Computed values

1. hexagonal lanthana (space group P-3m1), Zn at the La position, charge -2, spin 1/2, about Cs symmetry, nucleus: La with 7 O at 2.38 to 2.82 Å, 3.73 Å from the atom with the most spin, mean of 3 alike: DD-PBE0 on HSE06 geometries (remark: this charge is never the stable one) Voronoi atomic spin population ρ 0.036 electrons
2. indium gallium oxide (amorphous, 2 In per 1 Ga), Ga atom (bonded to 4 O; 3.23 Å from the defect) at an O vacancy with one H 2.6 Å away (charge -1; as H on metal; the missing O was bonded to 2 In and 1 Ga; the metals nearest to the vacant site are In at 1.4 Å, In at 1.9 Å, Ga at 2.2 Å, In at 3.4 Å and In at 3.4 Å): r²SCAN (remark: such values missed their lab check; a learned potential made the glass; metals trap two of the electrons, and in HSE06 such forms are almost never as stable as charge +1) ⁷¹Ga quadrupolar coupling constant C_Q 22.2 MHz, ηQ 0.54
3. monoclinic HfO2 (space group P21/c), Tc on Hf's site, charge +3, atom: Hf with 7 O at 2.03 to 2.32 Å, 4.0 Å from the defect: PBEsol ΔSCF on r2SCAN geometries (remark: such values missed their lab check, which had only other elements; the frozen core may make Hf's shifts 10 to 20% too large) EB(Hf 4f) − EB(Hf 4f, perfect crystal) 0.75 eV
4. initially bare rutile TiO2(110), after replacing 5.2 O per nm² by S, 1.15 nm² slab cell: r2SCAN+rVV10 (remark: sensitive to the slab's thickness) avg. Bader partial charge, added S on 3 Ti -0.94 e, mean S-Ti bond length for added S bonded to 3 Ti 2.438 Å
5. bare Ru(0001), band of the C-O stretch of CO bonded to Ru (mixed with the C-O stretch of CO bonded to W; 2 modes per cell) at the reacting site after the step W(CO)5* → W(CO)4* + CO* (earlier: W(CO)6 dissociates at its bond to CO), 1.0 nm² cell: rev-vdW-DF2 (remark: the product may have lower forms) d_avg of the bonds involved in the stretching mode 1.160 Å
6. interstitial H near the interface of SiO2 on Si(111), 2.0 Å into the amorphous SiO2 from interface 1, bonded to 1 O at charge +1, bonded to 1 Si at charge -1: HSE06 (remark: one site in one model; its depth differs with its charge) total spin magnetization in charge state -1 0.00 μB, H–Si bond length, the shortest bond of the H atom, in charge state -1 1.525 Å, net atomic charge on the H atom from IAO population analysis, charge state -1 -0.18 e
7. gaseous Te(NH2)(OtBu), name: amido(tert-butoxo)tellurium: ωB97X-D3(BJ) zero-point energy 4.152 eV
8. Ni2Al3 (space group P-3m1), Si on Ni's site: r²SCAN (remark: not checked against measurements) defect formation energy of dissolved Si, chemical potentials fixed by bulk Si and bulk Ni 1.73 eV
9. second transition state in the aqueous cleavage of the Si-O bond of SiF3-OB(OH)2 (a cluster model of borosilicate glass) by acid hydrolysis with H3O⁺, 3 further explicit waters, etchant at 1 mol/L, associative path; at this point: H transfer: ωB97M-V/SMD//B3LYP-D4 Si-O Wiberg bond order (bond to the leaving group) 0.67, IAO partial charge of the central Si 2.05 e, IAO partial charge of the leaving oxygen atom -0.88 e
10. alpha-quartz germania, Hf at the Ge position neighboring Al at the Ge position, charge 0, spin 1/2, about C1 symmetry, nucleus: Al with 4 O at 1.71 to 1.81 Å, part of the defect, 1.81 Å from the atom with the most spin: PBEsol on HSE06 geometries (remark: HSE06, which gave the structure, may spread the hole too far) aluminum-27 nuclear quadrupole coupling eQV_zz/h 12.4 MHz, Voronoi atomic spin population ρ -0.009 electrons
11. AlN(10-10) with one OH adsorbed at each top-layer Al site and one H at each top-layer N site, W atom (in F5W; bonded to 5 F, and to O of the surface) of the adsorbed product of the step O-H* + WF6 → O-WF5* + HF, adsorbed at an areal density of 1.08/nm²: r2SCAN on r2SCAN+rVV10 geometries (remark: the surface is metastable, as it has a lower form; the product may have lower forms) ground-state Bader charge of W 3.35 e
12. polar orthorhombic (Pca21) HfO2 with Lu on 6.25% of the cation sites and compensating vacancies on 1.56% of the O sites, (001) film at -2% biaxial strain, one quasi-random Hf30Lu2O63 cell, single domain, axis 1 the long one and 3 along the polarization as counted from fluorite: PBEsol (remark: not checked against measurements) out-of-plane d33,f of a substrate-clamped film -1.65 pm/V
13. p(2×2)-O/Ir(111) (0.25 ML, fcc hollow), Ta atom (bonded to 5 F, and to O of the surface) of intact adsorbed TaF5, adsorbed at an areal density of 0.98/nm²: r2SCAN on r2SCAN+rVV10 geometries (remark: a bond of the surface opens) ground-state Bader charge of Ta 3.06 e, Bader atomic charge q(Ta) in the core-hole final state, hole charge counted 2.89 e, screening electrons gained by the adsorbate with the core hole (Bader count, which overstates charge transfer) 0.86
14. gallium zinc oxide (amorphous, 5 Ga per 1 Zn), O atom (bonded to 3 Ga; 3.24 Å from the defect) at an O vacancy (charge 0; the missing O was bonded to 2 Ga and 1 Zn; nearest metals Ga at 1.6 Å, Ga at 1.6 Å, Zn at 2.3 Å, Ga at 2.9 Å and Ga at 3.2 Å): LAK on r2SCAN geometries (remark: such values missed their lab check; a learned potential made the glass) ¹⁷O C_Q 5.35 MHz
15. vacancy on the Si site near the Al₂O₃-on-4H-SiC(0001) interface, Al₂O₃ on Si-face 4H-SiC(0001), interface 1, 3.3 Å deep in the 4H-SiC, site with 4 C neighbours: r²SCAN (remark: one site in one model; the same calculation in HSE06 missed its lab check) -1/-2 CTL referenced to the 4H-SiC VBM 1.85 eV, -2/-3 CTL referenced to the 4H-SiC VBM 2.38 eV
16. clean Ge(001)-2×1, reaction SiH2Cl2(g) → SiHCl2* + H* (dissociative adsorption; SiHCl2 goes to the B atom and H to the Ge atom) at the two atoms of one dimer (bare Ge and bare B), 2.56 nm² cell: rev-vdW-DF2//r2SCAN+rVV10 (remark: r2SCAN+rVV10 missed its lab check on barriers; a higher saddle may lie on the way; one fragment hasn't reached its own site; other bonds change too; the saddle covers only a later part of the step; the saddle covers only part of the step) activation energy of the reverse reaction 1.08 eV
17. dimerized Ge(100)-(2×1), θ(H) = 1 ML, one H on every dimer atom, reaction Ge-H* + ZrCp(NMe2)3 → Ge-NMe2* + ZrH(C5H5)(NMe2)2 (ligand's swap with surface hydrogen), in-plane supercell area 1.28 nm²: r2SCAN+rVV10 (remark: not checked against measurements) ΔE_ads before reaction (negative if bound) -0.68 eV, reaction energy from separated reactants to separated products 0.72 eV, product-complex energy relative to the separated reactants (products adsorbed, not yet desorbed) 0.18 eV, desorption energy E_des (gaseous product) 0.55 eV
18. zinc-blende-structure ZnS(110), clean, etch step *SH + *SH → *S + H2S(g) (H2S forming from SH and a neighbouring SH; once the site has reacted with 2 HF), 1.22 nm² slab cell: r2SCAN+rVV10 (remark: not checked against measurements; the initial surface has a lower form; the initial surface may have a lower form) ΔEr for forming the separated products 0.03 eV, ΔE to the adsorbed final state, prior to desorption -0.71 eV
19. a-InGaZnO (In:Ga:Zn = 1:3:2), nearest metal to an H on metal at an O vacancy holding one H (charge -1; with two electrons trapped on metals): LAK ΔSCF on r2SCAN geometries (remark: not checked against measurements; a learned potential made the glass; some sites may ionize in a larger cell; some sites aren't minima in HSE06; some sites include a lasting rearrangement of the glass; most sites are probably less stable than at charge +1) Zn 2p binding energy shift scatter (1σ, 9 sites where the selected atom is Zn) 0.26 eV
20. MoOBr2 adsorbed on Si-terminated Mo3Si(110) precovered with 11.8 O per nm², 1.35 nm² cell: RPBE//rev-vdW-DF2 (remark: the same calculation in rev-vdW-DF2 missed its lab check on clean surfaces; the surface itself rearranges; the layer rearranges into a higher form than its reference, and a lower one may exist; the layer has a lower arrangement that the search missed) Ead (negative = bound) -0.57 eV, E_ads − E_ads(clean surface), positive if weaker 1.79 eV
21. gas-phase addition Mo((CH3)3CN)2(N(CH3)2)2 + HCl → Mo((CH3)3CNH)((CH3)3CN)(N(CH3)2)2Cl: transition-state theory with Eckart tunneling on PBE0-D3(BJ)//ωB97X-D3(BJ) (remark: not checked against measurements; overstated, as the saddle lies below the reactants; may be far slower at low pressure) log10(k∞/cm³ molecule⁻¹ s⁻¹) at 100 °C -9.5, log10(k∞/cm³ molecule⁻¹ s⁻¹) at 200 °C -9.8, log10(k∞/cm³ molecule⁻¹ s⁻¹) at 300 °C -10.4, log10(k∞/cm³ molecule⁻¹ s⁻¹) at 400 °C -10.9
22. CO(ads) on Ti₅Si₃(0001) with Si/Ti termination: r2SCAN+rVV10//rev-vdW-DF2 (remark: the same calculation in rev-vdW-DF2 missed its lab check on binding energies; run without spin, with rev-vdW-DF2's change with spin added; the program warned about an electronic state) Gibbs adsorption energy within the harmonic approximation at 200 °C and 10 Pa -1.53 eV, Gibbs adsorption energy within the harmonic approximation at 300 °C and 10 Pa -1.28 eV, Gibbs adsorption energy within the harmonic approximation at 400 °C and 10 Pa -1.04 eV
23. HZO (space group Pc), C at the O position neighboring C at the O position, polar orthorhombic phase, Hf and Zr in alternate (001) planes, charge +1, spin 1/2, on the O site with 2 Hf and 2 Zr at a mean 2.19 Å and the O site with 2 Hf and 2 Zr at a mean 2.19 Å, about C1 symmetry, nucleus: Zr with 6 O at 1.97 to 2.43 Å and 2 C at 2.28 to 2.32 Å, 2.28 Å from the atom with the most spin: r2SCAN on HSE06 geometries (remark: this charge is never the stable one) Voronoi atomic spin population ρ 0.122 electrons
24. cubic zinc telluride, vacant Zn site neighboring a vacant Zn site, lowest-energy configuration for each charge state: DD-r2SCAN (remark: the pair may not be bound; not checked against measurements) lowest eigenvalue of the elastic dipole tensor in charge state -3, with the Fermi level at the VBM (positive for lattice expansion) -11.4 eV, intermediate principal component of the defect elastic dipole in charge state -3, Fermi energy at the valence-band maximum, positive for a defect that expands the host -7.9 eV, maximum principal elastic dipole, charge -3, EF − E_VBM = 0 (positive for expansion) -7.0 eV
25. amorphous In-Ga oxide (In:Ga = 1:2), In atom (bonded to 6 O; 3.59 Å from the defect) at an O vacancy holding one H (charge +1; as H on metal; the missing O was bonded to 1 In and 2 Ga; nearest metals Ga at 1.8 Å, Ga at 1.9 Å, In at 2.1 Å, Ga at 3.0 Å and Ga at 3.3 Å): HSE06 on r2SCAN geometries (remark: such values missed their lab check, which had only other elements; a learned potential made the glass) ¹¹⁵In NMR quadrupolar coupling parameter C_Q -230 MHz
26. reaction Hf(CH3OH)(MeCp)2N* → Hf(MeCp)2N* + CH3OH* on Hf/N-terminated HfN(100): rev-vdW-DF2 length of the breaking Hf-O bond in the transition state 3.48 Å, magnitude of the imaginary vibrational wavenumber at the saddle point, slab kept rigid 33 1/cm, q_ads(TS), net Bader charge -1.11 e, ZPVE correction to the forward barrier height -0.02 eV
27. InAlP₂ (indium aluminum phosphide) (space group P-4m2), Sn at the P position: r2SCAN with HSE06 band edges (remark: such peaks were too low in GaN; this method missed its lab check on levels) emission peak energy for radiative electron capture in charge state 0 1.01 eV
28. short-circuited TiN(111)/wz-Al₀.₆₇Sc₀.₃₃N(0001)/TiN(111) heterostructure with each electrode terminated by its Ti plane, 8 cation planes thick, ordered alloy with zigzag chains of the rarer cation, rock-salt TiN strained to fit the film, single domain, with Y in place of all the outermost cations at its top interface, at the top electrode: r2SCAN+rVV10 (remark: this method missed its lab check; the electrode is strained by up to 5.6%; an interface reacted; carriers spilled into the film in r2SCAN+rVV10, so barriers and fields reflect a pinned band edge, not the interface; includes any change in the interface's bonding) n-type SBH difference between polarization states (away from minus toward the electrode) -1.80 eV, effective electrode screening length (λ_eff) -0.068 Å
29. substrate-free film of 8 cation planes cut parallel to (100) from a halite-type ZnO crystal (Fm-3m), 2×2 supercell, 4 H₂O adsorbed on each surface per 36 Å² cell: PBEsol on r2SCAN+rVV10 geometries (remark: the same calculation in r2SCAN+rVV10 missed its lab check) specific surface energy (mean of both faces, relative to the crystal and free H2O at 0 K) -0.65 J/m², [E(slab + n H₂O) − E(bare slab) − n E(H₂O)]/n -0.782 eV
30. zirconium orthosilicate (space group I4₁/amd), vacant O site neighboring P at the Si position, charge 0, spin 1/2, about Cs symmetry, nucleus: P with 3 O at 1.60 to 1.63 Å, part of the defect, 3.08 Å from the atom with the most spin: HSE06 (remark: the isotropic part lacks core polarization) smallest-magnitude principal value of the ³¹P hyperfine tensor 914 MHz, median-magnitude eigenvalue of A(³¹P) 931 MHz, ³¹P principal hyperfine coupling constant (largest in magnitude) 990 MHz
31. HfO₂:In (Pca2₁, 6.25% cation-site substitution, 1.56% of O sites vacant for charge balance), (001) film, 0% biaxial strain, Hf₃₀In₂O₆₃ SQS cell, homogeneous polarization switching with polar and spacer layers interchanged: HSE06 on r2SCAN+rVV10 geometries calculated energy gap (at the transition state) 5.24 eV
32. Ni(PF₃)* dissociation to Ni* + PF₃* over Al-terminated NiAl(100): RPBE//rev-vdW-DF2 (remark: only an estimate, as no saddle converged) activation barrier relative to the adsorbed reactant 1.18 eV